{"formula": "CoMnVS4", "sg": "Cm, no. 8", "case": "spins up-up-down", "xc": "DFT-HSE06", "max. atomic spin moment m_s [Bohr magnetons]": 2.761}
{"formula": "C8H7BrO2", "sg": "P-1, no. 2", "case": "-2% biaxial strain in the (001) plane", "xc": "r2SCAN+D3(BJ)", "strain energy per atom [meV/atom]": 0.490, "average in-plane stress (σ_xx + σ_yy)/2 (tensile > 0) [GPa]": -0.393}